Task: estimate the r2SCAN ΔSCF on r2SCAN+rVV10 geometries result for a surface Rh atom (bonded to 9 Rh, and to Cl and Al of the adsorbate; 0.1 Å above the adsorbate-free surface's top heavy atom; one of 2 alike) beside reacted AlCl3 (split into AlCl2 (on Rh) and Cl (on Rh)) on adsorbate-free Rh (111) facet (adsorbate coverage of 1.01 per nm²) (remark: its lab check passed, but had no case like this; other products may be lower).
Answer: Rh 3d5/2 core-electron binding energy (CEBE) from EF on a scale anchored to one measured line 306.89 eV, Rh 3d5/2 binding energy shift relative to the substrate peak -0.33 eV, initial-state contribution to the Rh 3d5/2 core-level shift relative to the substrate peak -0.47 eV and final-state component of the Rh 3d5/2 CLS (referenced to the substrate line) 0.14 eV